Calculated properties

- wurtzite AlN, Li_Al–Hf_Al center, charge +1, spin 1, about Cs symmetry, nucleus: Al with 4 N at 1.87 to 1.91 Å, 1.91 Å from the atom with the most spin, mean of 2 alike: PBEsol on HSE06 geometries quadrupole coupling eQVzz/h of ²⁷Al 5.34 MHz, net spin on the atom (in its Voronoi cell) 0.003 electrons
- α-Al2O3 (R-3c), C on O's site next to Ga on Al's site, charge 0, spin 1, about C1 symmetry, nucleus: Al with 5 O at 1.82 to 2.05 Å and 1 C at 2.13 Å, 2.13 Å from the atom with the most spin: PBEsol on HSE06 geometries quadrupole coupling eQVzz/h of ²⁷Al 3.31 MHz, net spin on the atom (in its Voronoi cell) 0.064 electrons
- anatase TiO2 (I41/amd, No. 141), F_O–Al_Ti center, charge +1, spin 1/2, about C1 symmetry, nucleus: Al with 5 O at 1.84 to 1.94 Å and 1 F at 1.90 Å, part of the defect, 1.94 Å from the atom with the most spin: PBEsol on HSE06 geometries (remark: a lower, rearranged state exists; the sign means little, as η is near 1) quadrupole coupling eQVzz/h of ²⁷Al -3.00 MHz
- ZrHfO4 (Pc, No. 7), H_i–Al_Hf center, polar orthorhombic phase, Hf and Zr in alternate (001) planes, charge -1, spin 1/2, about C1 symmetry, nucleus: Al with 6 O at 1.88 to 2.04 Å, part of the defect, 3.96 Å from the atom with the most spin: PBEsol on HSE06 geometries (remark: this charge is never the stable one) quadrupole coupling eQVzz/h of ²⁷Al 3.18 MHz, net spin on the atom (in its Voronoi cell) 0.000 electrons